Computed values

compound & case & theory & remark & result \\
\hline
gaseous ZnMe(NiPr2) & name: (diisopropylamido)(methyl)zinc & ωB97M-V without VV10//ωB97X-D3(BJ) & - & dipole moment μ 0.32 D \\
gaseous RhH(NH2)Cl(PF3) & - & ωB97X-D3(BJ) & a species has a lower, rearranged form & μ 4.04 D \\
single gas-phase pair of neutral Na and Ni atoms & lowest-lying state found, taken as positive with the positive pole at Ni & scalar-relativistic r2SCAN & - & electric dipole moment μ(r = 1 Å) -0.56 D; electric dipole moment μ(r = 1.1 Å) -2.37 D; electric dipole moment μ(r = 1.2 Å) -3.28 D; electric dipole moment μ(r = 1.3 Å) -3.60 D; electric dipole moment μ(r = 1.4 Å) -3.68 D; electric dipole moment μ(r = 1.5 Å) -3.72 D \\
gaseous Hf(C16H36N4P2)(Me)2 (C16H36N4P2 has SMILES CC(C)(C)[N-]P1N(C(C)(C)C)P([N-]C(C)(C)C)N1C(C)(C)C) & from the crystal with space group P212121, 4 formula units per primitive cell, an ordered model of a disordered crystal & rev-vdW-DF2 & - & μ 1.43 D; d$_{avg}$(Hf–N) 2.193 Å; d$_{avg}$(Hf–C) 2.230 Å \\
gaseous ZnEt(OSiMe3) & name: ethyl(trimethylsiloxo)zinc & ωB97M-V without VV10//ωB97X-D3(BJ) & - & dipole moment μ 1.63 D \\
single gas-phase pair of neutral H and Ca atoms & lowest-lying state found, taken as positive with the positive pole at Ca & scalar-relativistic r2SCAN & - & electric dipole moment μ(r = 0.25 Å) 0.48 D; electric dipole moment μ(r = 0.3 Å) 0.27 D; electric dipole moment μ(r = 0.35 Å) 0.21 D; electric dipole moment μ(r = 0.4 Å) 0.28 D; electric dipole moment μ(r = 0.45 Å) 0.44 D; electric dipole moment μ(r = 0.5 Å) 0.66 D \\
gaseous La(mmp)3 & mmp: 1-methoxy-2-methyl-2-propoxo & PBE0-D3(BJ) & - & μ 2.44 D; HOMO level -6.21 eV; computed HOMO/LUMO gap, ΔE$_H$-L 5.87 eV; zero-point vibrational correction 1245.9 kJ mol⁻¹; standard molar entropy S°_m(298 K) 791 J/(mol K); harmonic ν̃ of the most intense IR band 1010 cm⁻¹ \\
single gas-phase pair of neutral C and V atoms & lowest-lying state found, taken as positive with the positive pole at V & scalar-relativistic r2SCAN & - & electric dipole moment μ(r = 0.8 Å) 0.62 D; electric dipole moment μ(r = 0.9 Å) 2.72 D; electric dipole moment μ(r = 1 Å) 1.89 D; electric dipole moment μ(r = 1.1 Å) 3.25 D; electric dipole moment μ(r = 1.2 Å) 4.20 D; electric dipole moment μ(r = 1.3 Å) 4.88 D \\
gaseous [Mg(iBu)2]2 & - & PBE0-D3(BJ) & - & μ 1.60 D; HOMO level -5.95 eV; computed HOMO/LUMO gap, ΔE$_H$-L 5.38 eV; zero-point vibrational correction 1264.8 kJ mol⁻¹; standard molar entropy S°_m(298 K) 740 J/(mol K); harmonic ν̃ of the most intense IR band 3088 cm⁻¹ \\
gaseous SiH2(OSiMe3) & name: dihydrido(trimethylsiloxo)silicon & ωB97M-V without VV10//ωB97X-D3(BJ) & - & dipole moment μ 1.27 D \\
gaseous Pd(C8H8F6NO2)2 (C8H8F6NO2 has SMILES COCCN=C(C=C([O-])C(F)(F)F)C(F)(F)F) & from the crystal with space group P-1, 2 formula units per primitive cell, an ordered model of a disordered crystal & rev-vdW-DF2 & - & μ 3.30 D; d$_{avg}$(Pd–O) 2.001 Å; d$_{avg}$(Pd–N) 2.036 Å \\
gaseous SiEt2 & - & PBE0-D3(BJ) & - & μ 1.48 D; HOMO level -5.88 eV; computed HOMO/LUMO gap, ΔE$_H$-L 3.79 eV; zero-point vibrational correction 337.6 kJ mol⁻¹; standard molar entropy S°_m(298 K) 360 J/(mol K); harmonic ν̃ of the most intense IR band 3040 cm⁻¹ \\
gaseous PClBr2 & name: dibromochlorophosphine & ωB97M-V without VV10//ωB97X-D3(BJ) & - & dipole moment μ 0.47 D; static isotropic electronic polarizability α$_{iso}$ 12.7 Å3 \\
gaseous SiCpMe & name: (cyclopentadienyl)(methyl)silicon & ωB97M-V without VV10//ωB97X-D3(BJ) & - & dipole moment μ 0.94 D \\
gaseous Nb(CH3N(CH3)NH)F4 & - & ωB97X-D3(BJ) & - & μ 6.62 D \\
single gas-phase pair of neutral In and Ta atoms & lowest-lying state found, taken as positive with the positive pole at Ta & scalar-relativistic r2SCAN & - & electric dipole moment μ(r = 2.6 Å) 0.08 D \\
single gas-phase pair of neutral K and Ta atoms & lowest-lying state found, taken as positive with the positive pole at Ta & scalar-relativistic r2SCAN & - & electric dipole moment μ(r = 0.3 Å) -1.27 D; electric dipole moment μ(r = 0.35 Å) -1.57 D; electric dipole moment μ(r = 0.4 Å) -2.11 D; electric dipole moment μ(r = 0.45 Å) -2.14 D; electric dipole moment μ(r = 0.5 Å) -2.28 D; electric dipole moment μ(r = 0.6 Å) -2.18 D \\
single gas-phase pair of neutral He and Sc atoms & lowest-lying state found, taken as positive with the positive pole at Sc & scalar-relativistic r2SCAN & - & electric dipole moment μ(r = 0.25 Å) 0.25 D; electric dipole moment μ(r = 0.3 Å) 0.21 D; electric dipole moment μ(r = 0.35 Å) 0.25 D; electric dipole moment μ(r = 0.4 Å) 0.39 D; electric dipole moment μ(r = 0.45 Å) 0.59 D; electric dipole moment μ(r = 0.5 Å) 0.84 D \\
gaseous Rh(CO)4 & - & ωB97X-D3(BJ) & - & μ 0.00 D \\
single gas-phase pair of neutral Cr and Y atoms & lowest-lying state found, taken as positive with the positive pole at Y & scalar-relativistic r2SCAN & - & electric dipole moment μ(r = 1.2 Å) 0.06 D; electric dipole moment μ(r = 1.3 Å) 0.21 D; electric dipole moment μ(r = 1.4 Å) 0.47 D; electric dipole moment μ(r = 1.5 Å) 0.85 D; electric dipole moment μ(r = 1.6 Å) 2.69 D; electric dipole moment μ(r = 1.8 Å) 2.80 D \\
gaseous BBr2(SH) & name: dibromo(sulfanyl)borane & ωB97M-V without VV10//ωB97X-D3(BJ) & - & dipole moment μ 1.16 D \\
gaseous Ti(C5Me5)Cl3 & - & PBE0-D3(BJ) & - & μ 5.83 D; HOMO level -7.15 eV; computed HOMO/LUMO gap, ΔE$_H$-L 4.72 eV; zero-point vibrational correction 598.2 kJ mol⁻¹; standard molar entropy S°_m(298 K) 573 J/(mol K); harmonic ν̃ of the most intense IR band 439 cm⁻¹ \\
gaseous In(NH2)(NMe2)2 & - & PBE0-D3(BJ) & - & μ 1.04 D; HOMO level -5.63 eV; computed HOMO/LUMO gap, ΔE$_H$-L 4.74 eV; zero-point vibrational correction 490.7 kJ mol⁻¹; standard molar entropy S°_m(298 K) 496 J/(mol K); harmonic ν̃ of the most intense IR band 2954 cm⁻¹ \\
gaseous Ga(OtBu) & - & PBE0-D3(BJ) & - & μ 0.65 D; HOMO level -7.05 eV; computed HOMO/LUMO gap, ΔE$_H$-L 6.07 eV; zero-point vibrational correction 327.2 kJ mol⁻¹; standard molar entropy S°_m(298 K) 375 J/(mol K); harmonic ν̃ of the most intense IR band 1042 cm⁻¹ \\
gaseous AlHBr2 & - & PBE0-D3(BJ) & - & μ 0.86 D; HOMO level -8.63 eV; computed HOMO/LUMO gap, ΔE$_H$-L 6.99 eV; zero-point vibrational correction 23.9 kJ mol⁻¹; standard molar entropy S°_m(298 K) 311 J/(mol K); harmonic ν̃ of the most intense IR band 631 cm⁻¹ \\
an isolated pair of neutral B and V atoms & lowest electronic state found, positive if the V end is positive & scalar-relativistic r2SCAN & - & electric dipole moment μ(r = 0.8 Å) 3.10 D; electric dipole moment μ(r = 0.9 Å) 0.01 D; electric dipole moment μ(r = 1 Å) 2.66 D; electric dipole moment μ(r = 1.1 Å) 4.09 D; electric dipole moment μ(r = 1.2 Å) 4.75 D; electric dipole moment μ(r = 1.3 Å) 5.09 D \\
gaseous WCl4(NMe2)2 & - & PBE0-D3(BJ) & - & μ 0.04 D; HOMO level -7.29 eV; computed HOMO/LUMO gap, ΔE$_H$-L 3.52 eV; zero-point vibrational correction 446.7 kJ mol⁻¹; standard molar entropy S°_m(298 K) 561 J/(mol K); harmonic ν̃ of the most intense IR band 333 cm⁻¹ \\
gaseous Zr(C8H14NO2)2(OiPr)2 (C8H14NO2 has SMILES CCN(CC)C(=O)C=C(C)[O-]) & from the crystal with space group P21/c, 4 formula units per primitive cell & rev-vdW-DF2 & - & μ 8.43 D; d$_{avg}$(Zr–O) 2.101 Å \\
gaseous Ru(CH3CH(CH3)O)Cp(CO)2 & - & ωB97X-D3(BJ) & - & μ 3.90 D \\
gaseous RuH(CO)4 & name: tetracarbonylhydridoruthenium & ωB97M-V without VV10//ωB97X-D3(BJ) & - & dipole moment μ 0.79 D \\
gaseous Sn(iPr-amd)2 & from the crystal with space group Pbca, 8 formula units per primitive cell & rev-vdW-DF2 & - & μ 1.57 D; lowest harmonic vibrational wavenumber 43 cm⁻¹; d$_{avg}$(Sn–N) 2.329 Å \\
single gas-phase pair of neutral V and Tl atoms & lowest-lying state found, taken as positive with the positive pole at Tl & scalar-relativistic r2SCAN & - & electric dipole moment μ(r = 1.3 Å) -0.25 D; electric dipole moment μ(r = 1.4 Å) -2.10 D; electric dipole moment μ(r = 1.5 Å) -2.12 D; electric dipole moment μ(r = 1.6 Å) -1.98 D; electric dipole moment μ(r = 1.8 Å) -0.72 D; electric dipole moment μ(r = 2 Å) -1.16 D \\